With r²SCAN+U, we obtain for layered LiVO2 a volume of 9 Å³ per atom.